{"compound": "YTaO4 (yttrium tantalate)", "space_group": "P-4m2, #115", "system": "external pressure of 2.5 GPa", "method": "DFT-PBEsol", "calculated E_gap [eV]": 2.30, "measured": "YTaO4 (phase not stated): optical gap 5.1 eV (undoped, absorption and luminescence spectra)"}
{"compound": "Al2Ag3Sr", "space_group": "P6/mmm, #191", "method": "DFT (r2SCAN)", "volume per atom [Å³ per atom]": 20.7}
{"compound": "GaIr2B2", "space_group": "I4/mmm, #139", "method": "DFT-PBEsol", "heat of formation [eV atom⁻¹]": -0.31}
{"compound": "Pt5Ta3", "space_group": "Cmmm, #65", "method": "LDA (VWN)", "calculated E_gap [eV]": 0.00}
{"compound": "Ba3Cr2O8 (barium chromate(V))", "space_group": "R-3m, #166", "system": "(10-10) in-plane biaxial strain of +2.25%", "method": "hybrid DFT (HSE06)", "largest local spin magnetic moment μ_spin [μB]": 0.771}
{"compound": "PtRu7", "space_group": "Fmm2, #42", "system": "+2% uniaxial strain parallel to [010]", "method": "DFT (r2SCAN)", "d_max from Ru to its first coordination shell [Å]": 2.723, "strain averaged over the two transverse directions [%]": -0.429}
{"compound": "MgBeZn4S6", "space_group": "Cm", "system": "+2% uniaxial strain along [100]", "method": "evGW0@r2SCAN", "calculated E_gap [eV]": 4.36}
{"compound": "La2Pt3ZnSb4", "space_group": "P-4m2", "method": "hybrid DFT (HSE06)", "remark": "doubtful: it includes the strain energy of another functional's geometry", "heat of formation [eV atom⁻¹]": -0.97}
{"compound": "SnTaSTe3", "space_group": "P3m1", "method": "DFT (r2SCAN)", "average DOS within approximately ±0.2 eV of the Fermi level [states/eV per atom]": 0.740}
{"compound": "Al2Co3Fe", "space_group": "P4/mmm, #123", "system": "uniaxial ε_[001] = +1%, ε_⊥ = 0", "method": "PBEsol+SOC", "average DOS within approximately ±0.2 eV of the Fermi level [states/eV per atom]": 0.404, "largest local spin magnetic moment μ_spin [μB]": 2.769, "magnitude of the largest atomic orbital magnetic moment [μB]": 0.051}
{"compound": "ordered BiSb2O4Br0.5Cl0.5", "space_group": "I4/mmm, #139", "method": "hybrid DFT (HSE06)", "average electron effective mass [m₀]": 0.29}
{"compound": "CuSrSCl", "space_group": "P4/nmm, #129", "method": "hybrid DFT (HSE06)", "calculated smallest direct gap [eV]": 2.276}
{"compound": "CsAsCl6", "space_group": "R-3m", "method": "PBE0", "calculated E_gap [eV]": 3.17}
{"compound": "CoVGe", "space_group": "P4/nmm, #129", "method": "WC", "frequency of the lowest Γ-point optical mode (negative values denote imaginary frequencies) [cm-1]": 110.4}
{"compound": "Cu6Ni6Ag2Co", "space_group": "Fmm2, #42", "system": "external pressure of 6 GPa", "method": "OFR2", "average DOS within approximately ±0.4 eV of the Fermi level [states/eV per atom]": 0.853, "spin polarisation of the electronic states near the Fermi level [%]": -52.17, "largest local spin magnetic moment μ_spin [μB]": 1.749}
{"compound": "CrB-type CoY", "method": "MVS", "average DOS within approximately ±0.2 eV of the Fermi level [states/eV per atom]": 0.963, "average Fermi velocity [10⁵ m/s]": 1.805}
{"compound": "ordered MgSe0.125Te0.875", "space_group": "Fmm2, #42", "method": "DFT-PBEsol", "heat of formation [eV atom⁻¹]": -0.87}
{"compound": "ordered Ge0.5Si2.5N4", "space_group": "I-4, #82", "method": "TASK", "calculated E_gap [eV]": 4.98}
{"compound": "Y2S2Te", "space_group": "Immm, #71", "method": "TPSSh", "calculated smallest direct gap [eV]": 2.841}
{"compound": "HfZr5C3N3", "space_group": "Cm", "method": "PET-MAD-S 1.6 (machine-learned potential)", "B_0 [GPa]": 220}
{"compound": "Cr2MoGe", "space_group": "Ama2, #40", "method": "MS2", "remark": "doubtful: it includes the strain energy of another functional's geometry", "heat of formation [eV atom⁻¹]": -0.02}
{"compound": "Ni2RuAlC", "space_group": "P4/mmm, #123", "method": "PET-OMat-S (machine-learned potential)", "modulus of rigidity (Hill average) [GPa]": 92.64, "isotropic Young's modulus in the Voigt–Reuss–Hill (VRH) scheme [GPa]": 243.1, "C11 [GPa]": 357.8, "C12 [GPa]": 143.4, "C13 [GPa]": 115.6, "C33 [GPa]": 482.8}
{"compound": "MnZn4Se4Te", "space_group": "I-4, #82", "method": "DFT (r2SCAN)", "heat of formation [eV atom⁻¹]": -0.80}
{"compound": "Ga4CuCo5", "space_group": "P4/mmm, #123", "method": "GAM", "magnetization M [μ_B/atom]": 0.14}